First-principles data

Calculations on a neutral vacancy on the N sublattice (V_{N}) (site 4 of 4) in ordered W0.5Mo0.5N (P3m1, no. 156) (32-atom supercell, elemental reference states) with LDA (remark: doubtful: it includes the strain energy of another functional's geometry) yield a formation energy of 2.35 eV.